First-principles data

Compound  Symmetry  Functional  Remark  Magnetization M [μB per atom]  experimental value
alpha′-NaV$_2$O$_5$  -  r2SCAN+U  -  0.0  -
SrAg$_2$SiS$_4$  I-42m, tetragonal  r²SCAN  -  0.0  -
LaZrNbO$_6$  P312, trigonal  PBE0  -  0.0  -
CsAlTiO$_4$  F-43m, cubic  r²SCAN  -  0.0  -
PdAsP  Cc, monoclinic  r²SCAN  -  0.0  -
ZnGe$_2$Se  Pmn2$_1$, orthorhombic  HSE  -  0.0  -
LuTe$_2$  C2/m, monoclinic  r²SCAN  -  0.0  -
TaMoNiBe$_3$  R3m, rhombohedral  r²SCAN  -  0.0  -
Y$_2$CF$_2$  R-3m, rhombohedral  r²SCAN  -  0.0  -
Cu$_2$MnGe  I4/mmm, tetragonal  r²SCAN  -  1.0  Cu2MnGe (tetragonal): saturation moment per atom 0.71 μB (printed as average moment per Mn atom)
ordered Sc$_{0.5}$Ga$_{0.5}$N  Pmc2$_1$, orthorhombic  r²SCAN  -  0.0  -
DyMg3Ni8  R3m  r²SCAN  4f moments left out; the magnetic order is undecided  0.0  -
ScBeSi  I4$_1$md, tetragonal  r²SCAN  -  0.0  -
NiPtS$_2$Br$_2$  P-3m1, trigonal  r2SCAN+rVV10  the magnetic order is undecided  0.1  -
AgHg$_2$PO$_4$  Pbam, orthorhombic  r²SCAN  -  0.0  -
K$_2$C$_6$F  P-3m1, trigonal  r²SCAN  -  0.0  -
Ni$_3$Be$_2$Zn  P-3m1, trigonal  r²SCAN  the magnetic order is undecided  0.1  -
Hf$_3$C$_2$N  C2/m, monoclinic  r²SCAN  -  0.0  -
NOF  Pnma  r2SCAN+rVV10  -  0.0  -
KAgV$_2$Te$_2$O$_{12}$  Cc, monoclinic  r2SCAN+U  -  0.0  -
ullmannite-type BiIrS  -  r²SCAN  -  0.0  -
CaNi$_5$O$_{10}$  C2/m, monoclinic  r²SCAN  -  0.0  -
ZnCN$_2$  R-3m, rhombohedral  r²SCAN  -  0.0  -
Pt$_2$BiS  P4/nmm, tetragonal  r²SCAN  -  0.0  -